Calculations on the Sn_Ta defect in Al₂ZnTa in P4/mmm (1 of 8 replaced) with DFT-LDA (remark: doubtful: it includes the strain energy of another functional's geometry) yield a substitution energy of 2.20 eV.
With BEEF-vdW, we obtain for the Ge_Ga defect in Al₃GaCu₄Y₂ in P4̄m2 (1 of 4 replaced) (remark: doubtful: it includes the strain energy of another functional's geometry) a substitution energy of -0.03 eV.
Calculations on the Ti_V defect (9-fold site) in AlV₃ in P4/mmm (1 of 24 replaced) with GGA-PBEsol yield a substitution energy of -0.15 eV.
With GGA-PBEsol, we obtain for the Pt_Ir defect (next to 6 Hf, 4 Ir and 2 Mg) in Ir₆Hf₅Mg in C2/m (1 of 12 replaced) a substitution energy of -0.08 eV.
Calculations on Al substituting for Sn (site 1 of 2) in Ba2AuSn3 in Fmmm (1 in 12) with HSE (remark: doubtful: it includes the strain energy of another functional's geometry) yield a substitution energy of 0.31 eV.
With PET-MAD-S 1.6 (machine-learned potential), we obtain for the C_P defect in RhCaP in P2₁3 (1 of 8 replaced) a substitution energy of 2.15 eV.
With HSE, we obtain for the Pt_Nb defect in A15 Nb₃Si in Pm3̄n (1 of 24 replaced) a substitution energy of -1.66 eV.
With PET-OMat-S+D3(BJ) (machine-learned potential), we obtain for the Ba_La defect in CoLaH₆ in R3̄m (1 of 4 replaced) a substitution energy of 2.10 eV.